Calculated properties

formula  symmetry  functional  remark  net magnetic moment μ [μB per atom]
Y$_{2}$MoO$_{6}$  C2, #5  r2SCAN+U  -  0.0
ScSiTe  P-3m1  r2SCAN+rVV10  -  0.0
Ba$_{3}$SbTe  P3m1, #156  r2SCAN+rVV10  -  0.0
lithium zinc nitride  Pnma, #62  r²SCAN  -  0.0
Co$_{3}$Ga$_{2}$Ge$_{2}$  R$\bar{3}$m, #166  r²SCAN  -  0.0
hafnium tungstate  C2/m, #12  r²SCAN  -  0.0
TlCu3Al4O12  Im-3  r²SCAN  -  0.0
La$_{2}$Zn$_{2}$SbAsO$_{2}$  R3m, #160  HSE  -  0.0
BaSi$_{7}$N$_{10}$  P1, #1  r²SCAN  -  0.0
Pt$_{5}$Cd$_{2}$AlSi$_{7}$  P3m1, #156  r²SCAN  -  0.0
Ba$_{16}$AgHf$_{3}$O$_{24}$  P$\bar{1}$, #2  r2SCAN0  the magnetic order is undecided  0.0
Zn$_{2}$Pt$_{2}$W$_{3}$MoS$_{16}$  Cmm2, #35  r2SCAN+rVV10  -  0.0
Be$_{4}$Si$_{3}$BC$_{3}$N  P6$_{3}$mc, #186  r²SCAN  -  0.0
Sr$_{18}$AgAu$_{32}$  Pmm2, #25  r2SCAN+rVV10  -  0.0
Re4IrN  P-6m2  r²SCAN  -  0.0
Co8Pt16BP3  Pmm2  r²SCAN  -  0.7
ZnIn$_{2}$SiP$_{4}$  Pc, #7  r2SCAN+rVV10  -  0.0
Ho$_{3}$Ga$_{8}$  Immm, #71  r2SCANh  4f moments left out  0.0
CuInI4  I-4  HSE  -  0.0
cubic perovskite lithium barium fluoride  -  r²SCAN  -  0.0
Hf$_{6}$IrGa$_{2}$  P$\bar{6}$2m, #189  r²SCAN  -  0.0
sodium amidoborane  Pbca, #61  r2SCAN+rVV10  -  0.0
CoAlO$_{3}$  R3c, #161  PBE0  -  0.0
Sc$_{2}$VN$_{3}$  I4/mmm, #139  r²SCAN  -  0.0
MgNi$_{3}$B  Pm$\bar{3}$m, #221  r2SCAN+rVV10  the magnetic order is undecided  0.1
BiP9  P21  HSE  -  0.0
Sr$_{7}$Al$_{2}$Se$_{9}$  P312, #149  r2SCAN+rVV10  -  0.0
RaNiP2O7  P21/c  r2SCAN+U  the magnetic order is undecided  0.0
CsAgI2  Pcca  r2SCAN+rVV10  -  0.0
ScIn$_{2}$O$_{2}$  R$\bar{3}$m, #166  r²SCAN  -  0.0
CoAsTe  P2$_{1}$3, #198  r2SCAN+rVV10  -  0.0
SrIn2O4  Pnma  r2SCANh  -  0.0